According to hybrid DFT (HSE06), KGeO6I in P312 has a theoretical smallest direct gap of 4.900 eV, a Hill-averaged shear modulus G_H of 32.69 GPa, a polycrystalline Young's modulus (Hill) of 83.63 GPa, a C11 of 207.3 GPa, a C12 of 90.25 GPa and a C13 of 17.81 GPa.